Within r2SCAN meta-GGA, a Zn atom (with a share of the trapped electrons; neighbours O at 1.99, 2.00 and 2.00 Å; nearest metal In at 2.59 Å; 4.65 Å from the defect) at interstitial H (charge -1; as a hydroxyl; nearest metals Zn at 2.4 Å, Zn at 2.7 Å, In at 2.7 Å, In at 2.7 Å and In at 2.8 Å) in non-crystalline In–Ga–Zn oxide with [In]:[Ga]:[Zn] = 1:3:6 (remark: a learned potential made the glass; metals trap two of the electrons, and in HSE06 such forms are almost never as stable as charge +1; includes a lasting rearrangement of the glass) is found to have an increase in s-electron count within the atomic sphere relative to the same atom without the defect of 0.06.

Within r2SCAN meta-GGA, an In atom (with a share of the trapped electrons; neighbours O at 2.14, 2.18, 2.30 and 2.32 Å; nearest metal Ga at 2.61 Å; 1.52 Å from the defect) at an O vacancy holding one H (charge -1; as H on metal; the missing O was bonded to 1 In, 1 Ga and 1 Zn; nearest metals In at 1.5 Å, Ga at 1.6 Å, Ga at 2.6 Å, Ga at 3.5 Å and Ga at 3.6 Å) in InGaZnO₄ in the amorphous state (remark: a learned potential made the glass; the structure isn't a minimum in HSE06; metals trap two of the electrons, and in HSE06 such forms are almost never as stable as charge +1) is found to have an increase in s-electron count within the atomic sphere relative to the same atom without the defect of 0.12.

Within r2SCAN meta-GGA, an In atom (with a share of the trapped electrons; neighbours O at 2.10, 2.24, 2.32, 2.39 and 2.43 Å; nearest metal In at 2.83 Å; 2.41 Å from the defect) at interstitial H (charge -1; as a hydroxyl; nearest metals Ga at 2.3 Å, In at 2.4 Å, In at 2.6 Å, Zn at 2.7 Å and In at 2.9 Å) in non-crystalline In–Ga–Zn oxide with [In]:[Ga]:[Zn] = 2:1:2 (remark: a learned potential made the glass; metals trap two of the electrons, and in HSE06 such forms are almost never as stable as charge +1) is found to have an increase in s-electron count within the atomic sphere relative to the same atom without the defect of 0.10.

An In atom (with a share of the trapped electrons; neighbours O at 2.10, 2.15, 2.25 and 2.27 Å; nearest metal Ga at 2.60 Å; 4.53 Å from the defect) at interstitial H (charge -1; as a hydroxyl; nearest metals Ga at 2.4 Å, In at 2.7 Å, In at 2.8 Å, In at 2.8 Å and In at 3.2 Å) in amorphous In-Ga oxide (In:Ga = 2:1) was studied in r2SCAN meta-GGA (remark: a learned potential made the glass; it may ionize in a larger cell; metals trap two of the electrons, and in HSE06 such forms are almost never as stable as charge +1), where its increase in s-electron count within the atomic sphere relative to the same atom without the defect equals 0.10.